First-principles data

Formula	Space group	System	Functional	Remark	Result
ligand exchange [Zr(OH)4(H2O)2] + C2H5NO2 → [Zr(C2H4NO2)(OH)3(H2O)] + 2 H2O in water	-	ligand, in any protonation state: acetohydroxamate	DLPNO-CCSD(T)/CBS//B3LYP-D4 plus ωB97M-V/SMD solvation with no outer waters	not checked against measurements, and ωB97M-V/SMD's mean absolute error on binding constants is 8.1 log units	log K at 25 °C 10.4
isolated B⁰–Ge⁰ atom pair	-	lowest state found, referenced to the free atoms	scalar-relativistic LDA	not checked against measurements	E_int at R = 1.4 Å 1.120 eV; E_int at R = 1.5 Å -0.997 eV; E_int at R = 1.6 Å -2.260 eV
polar orthorhombic HfO2	Pca21	Si(Hf)-H(i), C1 geometry, q = -1	HSE06 at r²SCAN's lattice	-	d(Si–H) at the defect 1.401 Å
O(2×1)/Mo(110) with threefold-hollow adsorption at θ_O = 0.5	-	surface O atom (bonded to 3 Mo, and to Si of the adsorbate; 0.3 Å above the adsorbate-free surface's top heavy atom) beside reacted SiCl4 (split into Cl3Si (on O) and Cl (on Mo)), coverage = 0.89/nm2	r²SCAN ΔSCF on r²SCAN+rVV10 geometries	its lab check passed, but had no case like this; other products may be lower	O 1s BE (vs. E_F, one-point calibration to experiment) 531.92 eV
Si•(Si₂Ge) dangling bond near the HfO2/SiO2/Si0.75Ge0.25(001) interface with the Si0.75Ge0.25 held to the Si in-plane lattice	-	d = 0.5 Å into Si0.75Ge0.25, measured from interface 1 (SiO2 on the upper (001) face of Si0.75Ge0.25)	HISS	one site in one model; the same calculation in HSE06 failed its lab check on Si and SiC	effective correlation energy U for defect charge q = 0 0.94 eV
In- and Ta-codoped o-Hf0.5Zr0.5O2 (Pca2₁), In at 3.12% and Ta at 3.12% of the cation sublattice	-	stress-free, one SQS (Hf15Zr15InTaO64), homogeneous switching, polar layers become spacers and spacers become polar	r2SCAN	the same calculation in r2SCAN+rVV10 missed its lab check; another path to the same state is lower; real films switch at far lower fields	intrinsic coercive field from the maximum slope of the switching path, forward 12.5 MV/cm; intrinsic coercive field from the maximum slope of the switching path, backward 12.0 MV/cm
rutile TiO2 with 1 Zr for Ti in 8 formula units	-	(001) film at +2% biaxial strain, space group C2, the ideal rutile cell's axes a ≤ b, single domain at 0 K and fixed strain	LDA	the same calculation in r2SCAN+rVV10 missed its lab check; a very soft mode makes the permittivity uncertain normal to the film; functionals disagree on how polar it is; the cell is polar, so this may be a frozen ferroelectric's response; undoped rutile TiO2 comes out much too soft	static relative permittivity ε_r (lowest principal value) 188; principal static dielectric constant ε_2 (ε_1 ≤ ε_2 ≤ ε_3) 218; highest principal value of the static permittivity tensor 520
amorphous SiO2 with 4.1 OH per nm²	-	reaction OH* + BuPO3H2 → O2P(OH)Bu* + H2O (BuPO3H2 = butylphosphonic acid), 1.45 nm² cell, gas at 10 Pa	transition-state theory on r²SCAN+rVV10	this method missed its lab check on sticking probabilities; one patch of a glass that a learned potential made; the slab has a lower form	Arrhenius activation energy for reaction from the adsorbed state (250 °C) 0.97 eV; log10 of the frequency factor for reaction of the adsorbed molecule in s⁻¹ at 250 °C 12.1; lg(k/s⁻¹) for the reaction starting from the adsorbed state, 250 °C 2.7; log10 of the rate constant of the reverse reaction in s⁻¹ at 250 °C 4.6; log10 of the reaction probability per surface collision at 250 °C -3.1
a-WO3 with 4.1 OH/nm² (W native oxide model)	-	reaction O-H* + Ru(tmm)(CO)3 → O-Ru(CO)3(tmm·H)* (Ru(tmm)(CO)3 = tricarbonyl(trimethylenemethane)ruthenium) at a full inhibitor layer of butylphosphonic acid (bound by BuPO3H2 + OH* → PC4H10O3* + H2O; 1.4 per nm²), surface cell area 1.46 nm², p = 10 Pa	transition-state theory on optB88-vdW//r²SCAN+rVV10	not checked against measurements; one patch of a glass that a learned potential made; with estimated vibrations	Arrhenius activation energy for reaction from the adsorbed state (250 °C) 0.68 eV; lg(k/s⁻¹) for the reaction starting from the adsorbed state, 250 °C 6.0; log10 of the rate constant of the reverse reaction in s⁻¹ at 250 °C 4.8; log10 of the forward rate per site in s⁻¹ at 250 °C, ignoring the reverse reaction 0.8
I-adsorbed Ir(111) (θ = 3.9 I/nm², initially adsorbate-free surface)	-	reaction I(g) → I(surface), surface unit cell of 0.76 nm²	rev-vdW-DF2//r²SCAN+rVV10	r2SCAN+rVV10 missed its lab check	mean ΔE_rxn from zero up to this coverage -2.99 eV
ZrO2 on Al2O3 (both amorphous)	-	Al atom (bonded to 5 O at 1.79 to 2.04 Å; 1.7 Å from the defect's centre; 2.0 Å into the amorphous Al2O3 from the interface) at an O vacancy (charge +2; 0.3 Å into the amorphous Al2O3 from the interface) in a stack	HSE06 ΔSCF	atoms' shifts narrowly missed their lab check; one small model of the interface; includes a wider rearrangement of the stack; atoms move off their sites; the defect has rebonded away from its first site; the frozen core made Al's shifts 12% off in test molecules; not converged with the cell's size	ΔE_B(Al 2p) relative to the same atom in the defect-free system 0.37 eV
polar orthorhombic (Pca21) ZrO2 with Sc on 3.12% of the cation sites and Nb on 3.12% of the cation sites	-	stress-free, one quasi-random Zr30ScNbO64 cell, uniform polarization reversal with oxygen crossing the cation planes, through Pbcm	r2SCAN	the same calculation in r2SCAN+rVV10 missed its lab check; real films switch at far lower fields	intrinsic coercive field from the maximum slope of the switching path, forward 14.5 MV/cm; intrinsic coercive field from the maximum slope of the switching path, backward 14.5 MV/cm
Zn (single atom) / free-standing pristine 1L 1T-ZrS2	-	-	rev-vdW-DF2 on r²SCAN+rVV10 geometries	the same calculation in r2SCAN+rVV10 missed its lab check; may not be converged	binding strength at the deepest site, measured from the isolated atom (positive if bound) -0.05 eV; saddle-point energy for permeation relative to the free atom 2.54 eV
transformation of CH3C(O)OOH plus Si(CH3)(OSiH3)3 into CH3COOH plus Si(OCH3)(OSiH3)3 under aqueous conditions	-	undissociated solutes at 1 mol L⁻¹ in pure water, no explicit solvent molecules	r²SCAN-D4/SMD//B3LYP-D4	checked against only a few measurements	ΔG_rxn at 25 °C -312.7 kJ mol⁻¹
zinc-blende AlP	F-43m	W(Al) defect	r2SCAN	-	Bader charge on W for defect charge state q = +2 1.25 e; Bader charge on W for defect charge state q = +1 1.17 e
wurtzite AlN with B on 8.33% of the cation sites and Gd on 8.33% of the cation sites	-	stress-free, one quasi-random Al40B4Gd4N48 cell	r²SCAN+rVV10	this method missed its lab check	kt² 8.4 %
carbon dangling bond with three silicon back bonds near the interface between SiO2 and the polar surfaces of 4H-SiC	-	0.8 Å into the 4H-SiC from interface 2, the C face, (000-1), of 4H-SiC against SiO2, total charge 0, reaction: C• + H2O → C-OH + H	HISS + transition-state theory with a kT/h prefactor	one path at one site in one model; the released atom ends up bonded, not free; an end point may not be fully relaxed; not checked against measurements	base-10 logarithm of the reverse rate constant (s⁻¹) including zero-point energy at 125 °C 1.8; base-10 logarithm of the reverse rate constant (s⁻¹) including zero-point energy at 400 °C 6.6
hydroxylated monoclinic ZrO2(-111), with 2.3 terminal OH, 2.3 bridging OH and 2.3 H2O per nm²	-	band of the O-H stretch of hydrogen-bonded OH bonded to two Zr (3 modes per cell), 1.3 nm² cell	r²SCAN+rVV10	not checked against measurements	infrared band strength per cell for out-of-plane polarisation 43 km/mol
gas-phase silyl group transfer between ReF6 and SiH4 producing Re(SiH3)F5 and HF	-	-	ωB97X-D3(BJ)	-	entropy change of the reaction at 298 K and 1 bar 20.9 J/(mol K); ΔZPE of reaction 5.6 kJ mol⁻¹
MoO2 surface species on an MoSi2(112) slab (tetragonal, Si-terminated)	-	-	rev-vdW-DF2	-	shortest adsorbate-to-substrate Mo–Si bond distance 2.56 Å; shortest bond from adsorbate Mo to surface Mo 3.29 Å; shortest adsorbate-to-substrate O–Si bond distance 1.70 Å; intra-adsorbate Mo–O bond length 1.93 Å
Al1 Ru1	Pm-3m	Ni(Ru) defect, element-rich limits at μ_i = μ_i(pure element) or where a vacancy formation energy reaches zero, other compounds neglected	RPBE on r²SCAN geometries	not checked against measurements	defect formation energy of dissolved Ni, Ru-rich chemical potentials, bulk Ni reference -0.29 eV; defect formation energy of dissolved Ni, Al-rich chemical potentials, bulk Ni reference -1.56 eV
wurtzite GaN	-	In(Ga) defect, uncharged defects at 1E20/cm3, mean over crystal directions	HSE06 (partly with r²SCAN force constants) + T-matrix and Boltzmann transport	the same calculation in r2SCAN missed its lab check	relative decrease in lattice thermal conductivity κ_L at 300 K 37 %; increase in thermal resistivity at 300 K 2.4 m K/kW
rock-salt YSb	Fm-3m	after r2SCAN structural relaxation	LAK	without dispersion, so weakly bound layers or chains may lie too far apart	ballistic conductance per unit area across the (001) plane 0.0971 ×10¹⁵ S/m²; ballistic conductance per unit area across the (110) plane 0.0992 ×10¹⁵ S/m²; ballistic conductance per unit area across the (111) plane 0.101 ×10¹⁵ S/m²
H2O/2OH defect from one additional water molecule in reduced-density a-InGaZnO4 (5.53 g/cm³)	-	-	r2SCAN	a learned potential made the glass; not checked against measurements, and a related check on crystals missed	standard deviation over sites beside voids of the energy as two hydroxyls less that as the whole molecule 0.22 eV